1. Gd$_2$WO$_6$ (space group #13): DFT-r2SCAN elastic stiffness constant C$_{46}$ -2.3 GPa